Task: estimate the HSE06 hybrid DFT result for SiPN$_{3}$ [Cc].
Answer: magnetization M 0.00 μ_B/atom

Q: What does r2SCAN meta-GGA give for MnNi4Al3 [Im-3m]?
A: The magnetization M is 0.00 μ_B/atom.

Task: estimate the r2SCAN+D4 result for HgGa$_{2}$Se$_{3}$ [P2$_{1}$/m].
Answer: magnetization M 0.00 μ_B/atom

Task: estimate the r2SCAN+rVV10 result for Ag$_{2}$GeTe$_{2}$Se [Cmc2$_{1}$].
Answer: magnetization M 0.00 μ_B/atom